First-principles data

formula  space group  case  method  Li binding energy (one added atom) [eV]  voltage on addition of one Li atom [V]  excess volume of the cell with one added Li atom over the pristine cell [Å^3]  Li-induced change in net cell magnetic moment (one atom added) [Bohr magnetons]
tetragonal Pt4Sr2Si2As  I-4m2, tetragonal  Li interstitial  DFT-r2SCAN  1.09  1.09  17.2  0.00